First-principles data

| compound | space group | case | theory | remark | ⁹³Nb quadrupolar coupling constant (CQ) [MHz] |
|---|---|---|---|---|---|
| monoclinic ZrO2 | P21/c | Nb on Zr's site, charge -1, spin 1, about C1 symmetry, nucleus: Nb with 7 O at 2.11 to 2.28 Å, part of the defect and with the most spin | PBEsol on HSE06 geometries | not checked against measurements; the sign means little, as η is near 1 | 38.7 |